Compound; Space group; Theory; Lowest optical phonon at the zone centre (negative if imaginary) [cm⁻¹]
Al₈N₅P₃; P3m1; PET-OMat-S (machine-learned potential); 42.23
magnesium cadmium zinc selenide (Mg₃Cd₂Zn₃Se₈); Cmm2; PET-OMat-S (machine-learned potential); 47.11